Simulation summary

We ran PBEsol+D3(BJ) on AuF2 (Cmce) and found that its D(E) averaged from about 0.4 eV below to about 0.4 eV above EF is 0.404 states/eV per atom.

We ran r2SCAN meta-GGA on a neutral Pd-site vacancy (next to 2 Ni and 10 Pd) in NiPd7 (Fm-3m) (calculated in a cell of 32 atoms) (remark: doubtful: the cells may be in different spin or electronic states, so their differences needn't come from the stated change) and found that its D(E) averaged from about 0.4 eV below to about 0.4 eV above EF is 1.123 states/eV per atom, its spin polarisation of the electronic states near the Fermi level is -37.72 %, its net spin magnetic moment per cell is 13.43 μB and its highest spin magnetic moment among all atomic sites is 1.284 μB.

When Li on the Nb site in A15 Nb3Te (8.33% Li-doped) is calculated with HSE06 hybrid DFT, the D(E) averaged from about 0.4 eV below to about 0.4 eV above EF is 0.445 states/eV per atom.

We ran GAM on a neutral Rh antisite on the Pt site (site 5 of 5) in Pt14RhW (P4/mmm) (calculated in a cell of 32 atoms) and found that its D(E) averaged from about 0.4 eV below to about 0.4 eV above EF is 1.298 states/eV per atom.